DFT results

CH₃CH₂O on PF₃-precovered Rh(111) (3.0 PF₃/nm²), surface cell area 1.01 nm² by rev-vdW-DF2 -> minimum adsorbate–surface O–Rh distance 2.11 Å, internal C-H bond length of the adsorbate 1.10 Å, intra-adsorbate C–C bond length 1.51 Å, internal C-O bond length of the adsorbate 1.45 Å